DFT results

crystal & symmetry & case & method & result \\
\hline
ordered V$_3$Mo$_{0.5}$W$_{1.5}$ & Amm2, orthorhombic & lattice parameters set to Nb$_6$MoW$_3$ values & r2SCAN+D3(BJ) & density of states within about 0.2 eV of the Fermi energy 1.296 states/eV per atom \\
PtRuMoW & Pmmm, orthorhombic & - & r2SCAN & v$_t$ (polycrystal) 3.275 km s⁻¹; Debye temperature Θ$_D$ from the average sound velocity 440.7 K \\